crystal, space group, system, measured, theory, remark, total magnetic moment per atom [μB/atom]
FeF2, Pbcn, -, "FeF2 (amorphous): saturation moment per atom 1.3 μB (film, approximate; saturated at high field, below 21 K, magnetization)", r²SCAN, not the ground state, 1.33
CoPdNi4B2, Pm, -, -, HSE03, -, 0.34
Sc8CoAu5Cu2, I4/mmm, -, -, r²SCAN, -, 0.08
Fe4Co5Al3, Imm2, -, -, HSE06, -, 1.50
Mn2Ga2Si, P-3m1, "(10-10) surface, 10.4 Å film", -, rMS-RPBEl, -, 1.03
EuTl3, Pm-3m, "(111) slab, 8.2 Å thick film", -, EV93, -, 1.85
Ti3AlIr4Co16, P-43m, -, -, revTPSS, doubtful, 1.07
Ir2CoZn, -, "(110) surface slab, thickness ≈ 8 Å, Ru substituted for the outermost Co", -, LDA, -, 0.13
HfMn4As2, P4_2/mnm, -, -, rev-vdW-DF2, doubtful, 0.07
Co3Ni8, C2/m, -, -, HSE06, -, 1.11
Fe3Pt, P6_3/mmc, "(10-10) slab, 11.2 Å thick film", -, r²SCAN, -, 2.35
VAsTe, Immm, -, -, MS-PBEl, -, 0.33
Ca4CoNi3O4, Fmmm, -, -, r²SCAN, -, 0.09
cubic Mn2FeGa, -, "(110) slab, 4.0 Å thick film", -, LDA, -, 2.19
CoPt3Ni3, -, "(010) surface slab, ~7 Å thick, indexed on the ordered crystal's axes, outermost Pt replaced by Pd", -, PBEsol, -, 0.72
NiFe2Se4, C2/m, "(001) slab, 10.4 Å thick film", -, PBEsol, -, 0.48
Ba2UCuO6, I4/m, -, -, HISS, -, 0.10
RuRh2Co, R-3m, -, -, vdW-DF, -, 0.45
Pt2PdNi6, P42/mnm, "(100) surface, 3.8 Å film", -, r²SCAN, -, 0.76
ScCoCuIn, F-43m, "(110) slab, 8.8 Å thick film", -, N12, -, 0.00
BaCo2F6, P-31m, -, -, HISS, -, 0.67
CoAu5In4, Cm, "(010) slab, 6.6 Å thick film", -, PBEsol, doubtful, 0.06
CoPt2O6, P-31m, "(11-20) slab, 10.2 Å thick film", -, r²SCAN, -, 0.45
ScFe6Ge6, P6/mmm, "(10-11) slab, 3.8 Å thick film", -, r²SCAN, not the ground state, 1.09